Simulation summary

With r2SCAN meta-GGA, we obtain for the CuPt (001) surface (space group I41/amd, tetragonal) (20.9 Å thick) a mean distance to the nearest neighbour of 2.660 Å, a distance between the film's outermost nuclei of 19.02 Å and a shortest distance between two atoms of 2.647 Å.
With MS0, we obtain for the AuRu2Y3 (110) surface (space group P4/mmm, tetragonal) (12.0 Å thick) (remark: doubtful: it includes the strain energy of another functional's geometry) a surface energy of 1.5 J/m2.
Calculations on a neutral gallium monovacancy (V_{Ga}) (site 4 of 5) in Ag3Ga9Sr (space group P-1, triclinic) (26 atoms per supercell) with r2SCAN meta-GGA (remark: doubtful: a label or description may not fit the structure that was computed) yield a density of states within about 0.4 eV of the Fermi level of 0.308 states/eV per atom.
With HISS, we obtain for Ti substituting for Sc in ScCu2InO4 (space group C2/m) (1 in 4) (remark: doubtful) a computed widest gap near the Fermi level of 2.945 eV.
With HSE06 hybrid DFT, we obtain for the elemental silicon (001) surface (space group P21/m, monoclinic) (15.7 Å film with H-terminated surfaces) an ionization energy of 4.6 eV.
With LDA+U, we obtain for wolframite nickel tungsten oxide (remark: not the ground state) a net magnetic moment of 0.3 μB/atom.
Calculations on the AlCCrTa (11-20) surface (space group P-6m2, hexagonal) (7.4 Å thick) with N12 (remark: doubtful: it includes the strain energy of another functional's geometry) yield a surface energy of 3.0 J/m2.
With r2SCAN+SOC, we obtain for a zirconium substitutional on tantalum (Zr_{Ta}) in Ge2Si2TaTi3 (space group Pmm2, orthorhombic) (1 out of 4) a density of states within about 0.4 eV of the Fermi level of 0.517 states/eV per atom.
With r2SCAN meta-GGA, we obtain for a zirconium substitutional (Zr_{Fe}) in hcp elemental iron (space group P63/mmc, hexagonal) (1 out of 36) (remark: doubtful: the cells may be in different spin or electronic states, so their differences needn't come from the stated change) a net spin moment of the cell of 88.1 μB.
With HSEsol, we obtain for CoIrRh2Zr4 (space group Pm, monoclinic) a density of states within about 0.4 eV of the Fermi level of 0.451 states/eV per atom.
With HSE06 hybrid DFT, we obtain for the FeGe2RuSr (100) surface (space group I-4m2, tetragonal) (8.2 Å thick) a computed band gap of 0.0 eV.
Calculations on Ag3AuCu (space group C2/c, monoclinic) with EAM (force field) yield an elastic Debye temperature of 233.0 K.
With r2SCAN meta-GGA, we obtain for La2AgZn4Ge3 (space group C222) a density of states within about 0.4 eV of the Fermi level of 0.262 states/eV per atom.
Calculations on the C5OTi6 (010) surface (space group C2/m, monoclinic) (4.5 Å thick) with DFT (PBEsol) yield a computed band gap of 0.0 eV.
With DFT-LDA, we obtain for the VW3 (110) surface (space group Fm-3m, cubic) (8.8 Å thick) a computed band gap of 0.0 eV.
With r2SCAN meta-GGA, we obtain for Ga substituting for Cd (next to 4 S) in Mg2Cd3S4Te (space group I-4m2) (1 in 15) (remark: doubtful) a net spin moment of the cell of 0.250 μB and a largest spin moment on one atom of 0.054 μB.
With DFT (PBEsol), we obtain for a zinc substitutional on platinum (Zn_{Pt}) (next to 6 Te) in Pt2Te3 (space group C2/m, monoclinic) (1 out of 12) a substitution energy of 1.1 eV.
With HSE06 hybrid DFT, we obtain for AsCr6N2P (space group I-42m, tetragonal) (remark: doubtful) a volume of 11 Å³/atom.
Calculations on the (11-20) surface of SrSnS3 (space group R-3) (10.2 Å film) with HSEsol yield an ionization energy of 6.5 eV.
With DFT (PBEsol), we obtain for the Lu2MgO6Ti (010) surface (space group P21/c, monoclinic) (11.1 Å thick) an electron affinity of 3.0 eV.
Calculations on a neutral molybdenum monovacancy (V_{Mo}) (site 5 of 6) in Al4Mo11Nb (space group Amm2, orthorhombic) (32-atom supercell, elemental reference states) with r2SCAN meta-GGA yield a formation energy of 3.9 eV.
Calculations on Ca2H4Pd (space group I4/mmm, tetragonal) with LDA+SOC yield a computed widest gap near the Fermi level of 0.397 eV and a computed gap between filled and empty levels of 0.397 eV.
With r2SCAN meta-GGA, we obtain for Be2Si2PSbAs2 (space group P1) a hole mass (harmonic mean over directions) of 0.266 m_e.
Calculations on a neutral oxygen self-interstitial (O_{i}) in AtCoO6Sr (space group P312, trigonal) (27 atoms per supercell) with r2SCAN+rVV10 yield a computed widest gap near the Fermi level of 0.719 eV and a computed gap between filled and empty levels of 0.316 eV.